| compound | system | method | mean O–W distance (defect O to 3 W neighbours) [Å] |
|---|---|---|---|
| 2H-WSe₂ | defect pair of a missing selenium atom and oxygen on the selenium site (v_Se–O_Se), 2H polytype, at the measured lattice, charge 0, C3v symmetry | HSE | 2.039 |